Relaxed structures from a DFT study of N on O's site in a stack of monoclinic HfO2(010) between Mo(110) electrodes

They can include metastable forms and reference structures, such as a clean host or a free molecule. Learned potentials proposed many of the starting structures, and made any amorphous part.

A periodic cell (Hf56Mo75NO111), relaxed in r2SCAN:
243
Lattice="10.59 0 0 -1.6816 10.0883 0 0.6864 0.2743 29.7696" pbc="T T T"
Mo 3.66 1.618 -0.001
Mo 1.234 3.602 0.035
Mo 6.805 7.631 0.021
Mo 9.14 2.909 0.063
Mo 1.396 6.327 0.113
Mo 1.685 8.912 0.068
Mo 8.998 0.217 0.168
Mo 6.678 5.022 0.158
Mo 4.95 0.6 2.135
Mo 2.728 5.309 2.149
Mo 7.606 1.25 2.17
Mo -0.209 1.933 2.239
Mo 2.453 2.611 2.195
Mo 5.16 3.278 2.151
Mo 7.909 3.973 2.183
Mo -0.037 4.617 2.202
Mo 5.393 5.954 2.181
Mo 8.151 6.693 2.207
Mo 0.248 7.278 2.198
Mo 3.012 7.999 2.154
Mo 5.695 8.664 2.17
Mo 8.438 9.355 2.203
Mo 0.537 10.007 2.177
Mo 8.855 0.257 4.414
Mo 0.982 0.929 4.399
Mo 3.694 1.609 4.37
Mo 6.405 2.286 4.373
Mo 9.105 2.951 4.411
Mo 1.237 3.622 4.391
Mo 3.943 4.298 4.37
Mo 6.653 4.978 4.402
Mo 9.368 5.632 4.428
Mo 1.484 6.294 4.379
Mo 4.207 6.986 4.379
Mo 6.928 7.655 4.381
Mo -0.961 8.332 4.436
Mo 1.756 8.998 4.359
Mo 4.46 9.675 4.395
Mo 2.953 7.968 6.532
Mo 4.927 0.57 6.575
Mo 7.641 1.279 6.582
Mo 10.339 1.928 6.628
Mo 2.504 2.629 6.571
Mo 5.183 3.292 6.588
Mo 7.889 3.969 6.64
Mo 0.005 4.64 6.618
Mo 2.704 5.302 6.571
Mo 5.449 5.997 6.605
Mo 0.277 7.34 6.605
Mo 5.677 8.667 6.632
Mo 8.389 9.333 6.642
Mo 0.538 10.037 6.61
Mo 8.109 6.643 6.692
Mo 4.019 7.046 8.643
Mo 1.092 0.932 8.692
Mo 6.342 2.265 8.677
Mo 9.153 2.877 8.744
Mo 1.36 3.561 8.747
Mo 1.768 8.97 8.695
Mo 8.757 0.215 8.802
Mo 3.91 4.362 8.783
Mo 9.489 5.637 8.761
Mo -0.95 8.331 8.81
Mo 4.527 9.725 8.768
Mo 3.787 1.691 8.852
Mo 6.412 5.054 8.895
Mo 1.396 6.189 8.941
Mo 7.009 7.654 8.924
O 3.47 8.572 10.248
O 6.795 3.506 10.366
O 9.395 4.237 10.358
O 0.447 9.174 10.371
O 9.041 1.482 10.518
O 6.715 6.289 10.651
O 3.569 1.443 10.835
O 1.444 6.479 10.974
Hf -0.008 2.662 11.336
Hf 5.01 7.437 11.273
Hf 5.228 2.545 11.414
Hf -0.338 7.435 11.428
Hf 2.644 4.939 11.624
Hf 7.892 4.758 11.744
Hf 2.099 9.738 11.744
Hf 7.455 9.908 11.786
O 5.54 0.748 12.278
O 0.267 0.858 12.272
O 4.421 5.842 12.275
O 9.644 5.844 12.444
O 1.332 3.558 12.626
O 6.02 8.569 12.611
O 9.25 3.406 12.847
O 3.963 3.467 12.807
O 6.595 3.464 12.849
O 8.691 8.484 12.758
O 3.37 8.422 12.918
O 0.748 8.477 12.851
O 8.145 0.847 13.231
O 7.106 5.891 13.239
O 2.904 0.791 13.292
O 1.979 5.821 13.4
Hf 0.151 4.87 13.925
Hf 5.385 4.871 13.909
Hf 4.709 9.834 13.877
Hf -0.554 9.87 13.887
Hf 2.765 2.558 14.318
Hf 8.029 2.578 14.352
Hf 2.025 7.608 14.375
Hf 7.301 7.598 14.356
O 6.28 1.511 14.932
O 0.991 1.572 14.876
O 0.189 6.61 14.945
O 5.358 6.668 14.856
O 8.696 9.093 15.312
O 1.526 3.959 15.442
O 4.164 3.962 15.357
O 9.476 3.961 15.356
O 3.403 9.025 15.402
O 6.045 9.019 15.404
O 6.79 3.97 15.453
O 0.744 9.024 15.451
O 8.941 1.549 15.857
O 3.636 1.561 15.865
O 2.815 6.601 15.947
N 8.081 6.618 15.87
Hf 0.121 2.583 16.481
Hf 5.422 2.573 16.485
Hf -0.748 7.594 16.464
Hf 4.616 7.617 16.499
Hf 2.844 4.821 16.929
Hf 8.134 4.886 16.892
Hf 2.015 9.868 16.921
Hf 7.327 9.867 16.892
O 10.779 0.821 17.515
O 4.662 5.839 17.519
O 9.951 5.852 17.546
O 5.462 0.828 17.552
O 5.896 8.486 17.95
O 1.437 3.439 17.953
O 4.077 3.441 18.048
O 6.71 3.425 17.966
O 9.398 3.417 18.036
O 0.605 8.489 17.975
O 8.538 8.507 18.047
O 3.253 8.486 18.058
O 8.114 0.813 18.434
O 2.829 0.825 18.455
O 2.008 5.849 18.489
O 7.286 5.843 18.507
Hf 0.208 4.829 19.071
Hf 5.507 4.829 19.079
Hf -0.627 9.876 19.057
Hf 4.665 9.879 19.071
Hf 2.788 2.575 19.512
Hf 8.09 2.582 19.475
Hf 1.94 7.621 19.506
Hf 7.24 7.617 19.5
O 1.024 1.548 20.122
O 6.321 1.534 20.15
O 0.169 6.594 20.132
O 5.45 6.595 20.135
O 9.503 3.979 20.533
O 8.664 9.009 20.532
O 1.573 3.971 20.643
O 4.218 3.971 20.571
O 6.863 3.962 20.636
O 0.716 9.015 20.644
O 3.367 9.014 20.562
O 6.01 9.002 20.643
O 8.978 1.543 21.009
O 3.665 1.556 21.064
O 2.808 6.595 21.082
O 8.103 6.594 21.057
Hf 0.153 2.592 21.647
Hf 5.456 2.582 21.66
Hf -0.715 7.629 21.654
Hf 4.584 7.611 21.678
Hf 2.877 4.841 22.118
Hf 8.154 4.829 22.088
Hf 2.008 9.873 22.093
Hf 7.3 9.881 22.065
O 5.464 0.834 22.738
O 10.77 0.815 22.684
O 4.658 5.854 22.744
O 9.935 5.854 22.695
O 6.762 3.433 23.141
O 9.397 3.419 23.146
O 1.479 3.467 23.144
O 0.553 8.505 23.153
O 3.199 8.491 23.246
O 5.837 8.48 23.18
O 8.49 8.475 23.184
O 4.123 3.452 23.27
O 8.107 0.781 23.617
O 2.886 0.779 23.692
O 2.031 5.88 23.705
O 7.3 5.864 23.687
Hf 0.217 4.871 24.226
Hf -0.705 9.895 24.238
Hf 5.543 4.823 24.29
Hf 4.598 9.894 24.258
Hf 8.175 2.551 24.646
Hf 2.849 2.558 24.674
Hf 1.853 7.659 24.705
Hf 7.189 7.653 24.679
O 1.079 1.595 25.173
O 0.091 6.641 25.252
O 6.421 1.494 25.37
O 5.408 6.587 25.358
O 9.539 3.994 25.58
O 8.524 9.064 25.654
O 6.946 3.88 25.79
O 4.326 4.035 25.848
O 3.232 9.059 25.78
O 1.629 3.926 25.912
O 0.565 8.982 25.879
O 5.878 8.983 25.896
O 9.251 1.489 26.095
O 3.887 1.678 26.245
O 2.692 6.653 26.341
O 7.994 6.683 26.315
Hf 4.452 7.662 26.797
Hf 0.344 2.559 26.886
Hf 9.737 7.682 26.86
Hf 5.701 2.56 26.98
Hf 8.299 4.828 27.155
Hf 2.976 4.854 27.19
Hf 1.573 10.145 27.223
Hf 7.007 10.052 27.21
O 1.516 1.031 27.611
O 10.047 5.827 27.636
O 7.22 1.322 27.923
O 9.347 3.257 27.933
O 4.539 6.001 28.066
O 6.656 4.108 28.296
O 8.525 9.072 28.314
O 4.963 0.352 28.388
Mo 1.714 1.298 29.637
Mo 10.062 6.022 29.622
Mo 5.043 9.997 29.562
Mo 4.578 4.496 29.666
Mo 4.992 7.308 29.714
Mo -0.282 8.587 29.701
Mo 7.181 2.504 29.755

A periodic cell (Hf56Mo75NO111), relaxed in HSE06:
243
Lattice="10.59 0 0 -1.6816 10.0883 0 0.6864 0.2743 29.7696" pbc="T T T"
Mo 3.659 1.608 0.026
Mo 6.484 2.221 0.005
Mo 9.136 2.866 0.075
Mo 1.252 3.569 0.08
Mo 6.808 7.629 0.053
Mo 1.674 8.888 0.115
Mo 9.006 0.206 0.196
Mo 6.683 4.997 0.182
Mo 1.373 6.324 0.163
Mo 4.955 0.575 2.149
Mo 7.602 1.229 2.176
Mo 2.46 2.576 2.211
Mo 5.16 3.254 2.159
Mo 7.915 3.953 2.18
Mo -0.035 4.583 2.213
Mo 2.731 5.286 2.168
Mo 5.399 5.928 2.186
Mo 8.155 6.675 2.222
Mo 0.245 7.241 2.218
Mo 3.022 7.972 2.164
Mo 5.703 8.642 2.184
Mo 8.436 9.338 2.215
Mo 0.54 9.979 2.191
Mo -0.206 1.907 2.253
Mo 8.862 0.228 4.418
Mo 0.99 0.903 4.396
Mo 3.699 1.583 4.373
Mo 6.417 2.26 4.371
Mo 9.108 2.919 4.41
Mo 1.245 3.596 4.394
Mo 3.947 4.269 4.365
Mo 6.658 4.95 4.396
Mo 9.372 5.596 4.425
Mo 1.494 6.263 4.377
Mo 4.216 6.96 4.377
Mo 6.935 7.629 4.373
Mo -0.951 8.309 4.443
Mo 1.762 8.97 4.354
Mo 4.468 9.648 4.398
Mo 2.958 7.936 6.52
Mo 4.943 0.539 6.562
Mo 7.649 1.251 6.576
Mo 10.349 1.899 6.617
Mo 2.515 2.599 6.564
Mo 5.198 3.257 6.578
Mo 7.904 3.935 6.624
Mo 0.019 4.61 6.599
Mo 2.716 5.275 6.556
Mo 5.46 5.964 6.585
Mo 0.288 7.313 6.586
Mo 5.685 8.637 6.618
Mo 8.403 9.312 6.63
Mo 0.55 10.016 6.611
Mo 8.121 6.607 6.677
Mo 4.016 7.028 8.612
Mo 1.141 0.88 8.691
Mo 6.335 2.251 8.657
Mo 9.177 2.847 8.709
Mo 1.373 3.523 8.71
Mo 3.917 4.357 8.744
Mo 9.51 5.603 8.725
Mo 1.78 8.921 8.686
Mo 4.527 9.69 8.732
Mo 8.765 0.188 8.758
Mo 3.811 1.673 8.827
Mo -0.92 8.286 8.752
Mo 6.401 5.024 8.871
Mo 1.392 6.159 8.921
Mo 7.017 7.622 8.86
O 3.496 8.526 10.205
O 6.785 3.505 10.338
O 9.368 4.218 10.321
O 0.393 9.211 10.298
O 9.065 1.472 10.464
O 6.736 6.262 10.593
O 3.566 1.465 10.804
O 1.425 6.481 10.937
Hf 5.074 7.406 11.202
Hf -0.013 2.678 11.302
Hf 5.214 2.566 11.386
Hf -0.342 7.443 11.395
Hf 2.639 4.962 11.607
Hf 7.893 4.752 11.726
Hf 2.092 9.77 11.724
Hf 7.431 9.931 11.771
O 5.51 0.778 12.273
O 0.226 0.889 12.281
O 4.408 5.878 12.264
O 9.633 5.861 12.414
O 1.313 3.587 12.601
O 5.988 8.584 12.581
O 8.665 8.513 12.737
O 9.236 3.426 12.83
O 3.951 3.497 12.79
O 6.583 3.484 12.831
O 0.722 8.503 12.809
O 3.313 8.489 12.933
O 8.115 0.863 13.207
O 7.082 5.915 13.196
O 2.874 0.813 13.258
O 1.952 5.849 13.369
Hf 0.144 4.887 13.909
Hf 5.378 4.89 13.891
Hf 4.688 9.848 13.862
Hf -0.57 9.89 13.869
Hf 2.758 2.571 14.308
Hf 8.019 2.587 14.343
Hf 7.288 7.607 14.341
Hf 2.006 7.631 14.364
O 6.282 1.521 14.932
O 0.999 1.582 14.879
O 0.182 6.623 14.936
O 5.367 6.674 14.86
O 4.161 3.971 15.347
O 9.473 3.968 15.344
O 8.689 9.1 15.302
O 1.521 3.969 15.425
O 6.787 3.975 15.441
O 0.738 9.036 15.434
O 3.399 9.034 15.411
O 6.038 9.027 15.389
O 3.642 1.571 15.845
O 8.945 1.559 15.839
N 8.084 6.627 15.848
O 2.82 6.611 15.921
Hf 0.113 2.596 16.474
Hf 5.414 2.586 16.48
Hf -0.761 7.607 16.455
Hf 4.607 7.63 16.492
Hf 2.839 4.84 16.922
Hf 8.13 4.901 16.885
Hf 2.01 9.883 16.916
Hf 7.319 9.882 16.884
O 10.758 0.84 17.521
O 4.638 5.859 17.529
O 5.441 0.848 17.562
O 9.93 5.872 17.553
O 1.429 3.462 17.947
O 5.887 8.507 17.946
O 6.702 3.446 17.963
O 9.389 3.44 18.03
O 4.067 3.462 18.044
O 0.598 8.511 17.97
O 8.528 8.529 18.043
O 3.244 8.507 18.059
O 2.81 0.845 18.442
O 8.096 0.83 18.421
O 1.988 5.869 18.474
O 7.267 5.861 18.492
Hf 0.205 4.846 19.069
Hf 5.504 4.845 19.079
Hf -0.631 9.893 19.055
Hf 4.661 9.895 19.071
Hf 2.785 2.585 19.514
Hf 8.087 2.591 19.475
Hf 1.937 7.632 19.51
Hf 7.237 7.628 19.501
O 1.035 1.556 20.134
O 0.18 6.602 20.146
O 5.463 6.604 20.149
O 6.333 1.543 20.163
O 9.506 3.983 20.536
O 8.667 9.014 20.536
O 1.575 3.975 20.647
O 4.221 3.975 20.576
O 6.865 3.968 20.637
O 0.719 9.02 20.649
O 3.371 9.019 20.569
O 6.013 9.008 20.646
O 8.99 1.552 21.004
O 8.118 6.602 21.048
O 3.679 1.563 21.057
O 2.822 6.602 21.075
Hf 0.152 2.6 21.654
Hf 5.457 2.589 21.668
Hf -0.715 7.639 21.662
Hf 4.584 7.621 21.686
Hf 8.155 4.842 22.092
Hf 2.879 4.853 22.125
Hf 2.013 9.885 22.101
Hf 7.304 9.894 22.071
O 10.761 0.831 22.704
O 9.924 5.87 22.718
O 5.456 0.849 22.761
O 4.647 5.868 22.762
O 6.763 3.45 23.15
O 9.397 3.437 23.152
O 1.478 3.483 23.158
O 0.555 8.518 23.167
O 5.837 8.497 23.193
O 8.491 8.494 23.192
O 4.121 3.469 23.283
O 3.2 8.51 23.255
O 8.106 0.795 23.621
O 2.876 0.794 23.69
O 2.019 5.895 23.704
O 7.288 5.88 23.681
Hf 0.22 4.882 24.236
Hf 5.549 4.835 24.299
Hf -0.698 9.903 24.25
Hf 4.607 9.904 24.274
Hf 2.857 2.561 24.694
Hf 8.184 2.556 24.66
Hf 1.865 7.666 24.723
Hf 7.196 7.661 24.696
O 1.095 1.595 25.198
O 0.116 6.644 25.284
O 6.449 1.501 25.394
O 5.431 6.59 25.381
O 9.554 3.987 25.594
O 8.543 9.056 25.672
O 6.958 3.889 25.798
O 3.258 9.044 25.795
O 1.649 3.914 25.942
O 4.337 4.031 25.868
O 0.584 8.99 25.899
O 5.893 8.983 25.92
O 9.254 1.489 26.126
O 3.917 1.663 26.251
O 2.727 6.641 26.34
O 8.023 6.677 26.31
Hf 4.47 7.651 26.824
Hf 0.357 2.547 26.913
Hf 9.748 7.684 26.876
Hf 5.715 2.58 26.996
Hf 8.316 4.826 27.17
Hf 2.989 4.855 27.219
Hf 6.994 10.066 27.25
Hf 1.587 10.155 27.255
O 1.533 1.026 27.641
O 10.046 5.833 27.667
O 7.192 1.303 27.961
O 9.378 3.272 27.956
O 4.547 5.987 28.1
O 6.696 4.086 28.311
O 8.517 9.093 28.363
O 4.956 0.299 28.459
Mo 10.055 6.036 29.633
Mo 5.023 9.982 29.594
Mo 1.724 1.29 29.657
Mo 4.554 4.488 29.706
Mo -0.306 8.559 29.72
Mo 5 7.291 29.754
